DFT results

With LAK on r2SCAN geometries, we obtain for an O atom (bonded to 1 In, 1 Ga and 1 Zn; 3.91 Å from the defect) at interstitial H (charge -1; as a hydroxyl; nearest metals Ga at 2.5 Å, In at 2.6 Å, Zn at 2.6 Å, Zn at 3.0 Å and In at 3.1 Å) in amorphous In-Ga-Zn oxide (In:Ga:Zn = 3:2:1) (remark: such values missed their lab check; a learned potential made the glass; it may ionize in a larger cell; metals trap two of the electrons, and in HSE06 such forms are almost never as stable as charge +1; includes a lasting rearrangement of the glass) a ¹⁷O quadrupole coupling constant (C_Q) of 4.84 MHz. Calculations on an O atom (bonded to 2 Ga and 2 Zn; 2.81 Å from the defect) at an O vacancy holding one H (charge -1; as H on metal; the missing O was bonded to 2 Ga and 1 Zn; nearest metals Ga at 1.7 Å, Zn at 2.0 Å, Ga at 2.5 Å, Zn at 3.0 Å and Ga at 3.1 Å) in gallium zinc oxide (amorphous, 2 Ga per 1 Zn) with LAK on r2SCAN geometries (remark: such values missed their lab check; a learned potential made the glass; metals trap two of the electrons) yield a ¹⁷O quadrupole coupling constant (C_Q) of -3.69 MHz. With HSE06 on r2SCAN geometries, we obtain for an O atom (bonded to 3 In and 1 Ga; 2.54 Å from the defect) at an O vacancy with one H 2.0 Å away (charge -1; as H on metal; the missing O was bonded to 1 In and 2 Ga; the metals nearest to the vacant site are In at 1.5 Å, Ga at 2.0 Å, Ga at 2.6 Å, Zn at 3.3 Å and Ga at 3.4 Å) in amorphous In-Ga-Zn-O (In:Ga:Zn = 2:3:1) (remark: such values missed their lab check; a learned potential made the glass; it may ionize in a larger cell; metals trap two of the electrons, and in HSE06 such forms are almost never as stable as charge +1) a ¹⁷O quadrupole coupling constant (C_Q) of -3.94 MHz. Calculations on an O atom (bonded to 2 Ga and 1 Zn; 2.65 Å from the defect) at an O vacancy holding one H (charge -1; as H on metal; the missing O was bonded to 1 In, 2 Ga and 1 Zn; nearest metals Ga at 1.7 Å, Zn at 2.1 Å, In at 2.3 Å, Ga at 2.6 Å and Ga at 3.4 Å) in amorphous In-Ga-Zn-O (In:Ga:Zn = 1:4:1) with DFT (r2SCAN) (remark: such values missed their lab check; a learned potential made the glass; metals trap two of the electrons, and in HSE06 such forms are almost never as stable as charge +1; includes a lasting rearrangement of the glass) yield a ¹⁷O quadrupole coupling constant (C_Q) of 4.82 MHz and a ηQ of 0.72. Calculations on an O atom (bonded to 1 In and 2 Ga at 1.83 to 2.13 Å) in indium gallium oxide (amorphous, 1 In per 1 Ga) (quenched sample no. 6, free of defects) with HSE06 on r2SCAN geometries (remark: such values missed their lab check; a learned potential made the glass) yield a ¹⁷O quadrupole coupling constant (C_Q) of 4.33 MHz. With LAK on r2SCAN geometries, we obtain for an O atom (bonded to 3 In; 2.53 Å from the defect) at an O vacancy holding two H (charge 0; as two H on metals; the missing O was bonded to 2 In and 2 Ga; nearest metals Ga at 1.8 Å, In at 2.3 Å, Ga at 2.5 Å, In at 2.6 Å and Ga at 3.5 Å) in indium gallium oxide (amorphous, 3 In per 1 Ga) (remark: such values missed their lab check; a learned potential made the glass) a ¹⁷O quadrupole coupling constant (C_Q) of 4.49 MHz. Calculations on an O atom (bonded to 1 In and 2 Ga; 3.69 Å from the defect) at an O vacancy (charge 0; the missing O was bonded to 2 In and 1 Ga; nearest metals Ga at 1.6 Å, In at 2.0 Å, In at 2.6 Å, In at 3.1 Å and In at 3.4 Å) in indium gallium oxide (amorphous, 2 In per 1 Ga) with LAK on r2SCAN geometries (remark: such values missed their lab check; a learned potential made the glass) yield a ¹⁷O quadrupole coupling constant (C_Q) of -3.56 MHz. Calculations on an O atom (bonded to 2 Ga and 1 Zn; 3.91 Å from the defect) at interstitial H (charge -1; as a hydroxyl; nearest metals Zn at 2.5 Å, In at 2.5 Å, Zn at 2.5 Å, In at 2.6 Å and Zn at 2.6 Å) in amorphous InGaZnO4 quenched at 3 K/ps with DFT (r2SCAN) (remark: such values missed their lab check; a learned potential made the glass; it may ionize in a larger cell; metals trap two of the electrons, and in HSE06 such forms are almost never as stable as charge +1; includes a lasting rearrangement of the glass; the sign means little, as η is near 1) yield a ¹⁷O quadrupole coupling constant (C_Q) of 4.88 MHz and a ηQ of 0.94. With DFT (r2SCAN), we obtain for an O atom (bonded to 3 Ga; 2.84 Å from the defect) at interstitial H (charge -1; as a hydroxyl; nearest metals Zn at 2.4 Å, Ga at 2.5 Å, Ga at 2.6 Å, Zn at 2.6 Å and Ga at 2.9 Å) in gallium zinc oxide (amorphous, 1 Ga per 1 Zn) (remark: such values missed their lab check; a learned potential made the glass; metals trap two of the electrons) a ¹⁷O quadrupole coupling constant (C_Q) of 5.96 MHz and a ηQ of 0.37. With DFT (r2SCAN), we obtain for an O atom (bonded to 2 Ga and 1 Zn; 2.78 Å from the defect) at an O vacancy (charge 0; the missing O was bonded to 3 Ga; nearest metals Ga at 1.6 Å, Ga at 1.7 Å, Ga at 2.1 Å, Zn at 2.8 Å and Ga at 3.0 Å) in amorphous Ga-Zn oxide (Ga:Zn = 5:1) (remark: such values missed their lab check; a learned potential made the glass) a ¹⁷O quadrupole coupling constant (C_Q) of -6.35 MHz and a ηQ of 0.41. With HSE06 on r2SCAN geometries, we obtain for an O atom (bonded to 4 In; 3.40 Å from the defect) at an O vacancy with one H 4.1 Å away (charge +1; as H on metal; the missing O was bonded to 4 In; the metals nearest to the vacant site are In at 2.2 Å, In at 2.3 Å, In at 2.5 Å, In at 2.7 Å and Zn at 2.9 Å) in indium zinc oxide (amorphous, 5 In per 1 Zn) (remark: such values missed their lab check; a learned potential made the glass; the sign means little, as η is near 1) a ¹⁷O quadrupole coupling constant (C_Q) of -3.05 MHz. Calculations on an O atom (bonded to 1 In and 2 Ga; 2.87 Å from the defect) at an O vacancy (charge 0; the missing O was bonded to 3 Ga; nearest metals Ga at 1.4 Å, Ga at 1.7 Å, Ga at 2.8 Å, Ga at 3.1 Å and Ga at 3.3 Å) in indium gallium oxide (amorphous, 1 In per 5 Ga) with HSE06 on r2SCAN geometries (remark: such values missed their lab check; a learned potential made the glass; includes a lasting rearrangement of the glass) yield a ¹⁷O quadrupole coupling constant (C_Q) of 6.42 MHz. With DFT (r2SCAN), we obtain for an O atom (bonded to 3 Ga; 3.24 Å from the defect) at an O vacancy with one H 3.6 Å away (charge -1; as H on metal; the missing O was bonded to 1 In and 2 Ga; the metals nearest to the vacant site are In at 1.5 Å, Ga at 1.7 Å, In at 2.5 Å, Ga at 3.0 Å and Ga at 3.3 Å) in indium gallium oxide (amorphous, 1 In per 2 Ga) (remark: such values missed their lab check; a learned potential made the glass; metals trap two of the electrons, and in HSE06 such forms are almost never as stable as charge +1) a ¹⁷O quadrupole coupling constant (C_Q) of 6.17 MHz and a ηQ of 0.77. Calculations on an O atom (bonded to 3 In and 1 Ga; 3.38 Å from the defect) at an O vacancy holding one H (charge +1; as H on metal; the missing O was bonded to 1 Ga and 3 Zn; nearest metals Zn at 1.8 Å, Zn at 2.0 Å, Zn at 2.3 Å, Ga at 2.9 Å and Zn at 3.4 Å) in amorphous In-Ga-Zn-O (In:Ga:Zn = 2:1:3) with LAK on r2SCAN geometries (remark: such values missed their lab check; a learned potential made the glass) yield a ¹⁷O quadrupole coupling constant (C_Q) of -2.29 MHz. With DFT (r2SCAN), we obtain for an O atom (bonded to 1 Ga and 3 Zn; 3.18 Å from the defect) at an O vacancy holding two H (charge +2; as one H on metal and a hydroxyl; the missing O was bonded to 2 Ga and 1 Zn; nearest metals Ga at 1.7 Å, Zn at 2.0 Å, Ga at 2.9 Å, Zn at 3.0 Å and Ga at 3.3 Å) in gallium zinc oxide (amorphous, 1 Ga per 5 Zn) (remark: such values missed their lab check; a learned potential made the glass) a ¹⁷O quadrupole coupling constant (C_Q) of 1.74 MHz and a ηQ of 0.11. Calculations on an O atom (bonded to 2 In and 2 Zn at 1.93 to 2.32 Å) in amorphous In-Zn oxide (In:Zn = 2:1) (defect-free, quenched sample 7) with HSE06 on r2SCAN geometries (remark: such values missed their lab check; a learned potential made the glass) yield a ¹⁷O quadrupole coupling constant (C_Q) of -3.61 MHz.